Calculated properties

ordered Sc0.5Ga0.25Al0.25N in I-4, neutral vacancy on the Al sublattice, calculated in a cell of 32 atoms / r2SCAN meta-GGA / net spin moment of the cell: 1 μB / largest spin moment on one atom: 0.196 μB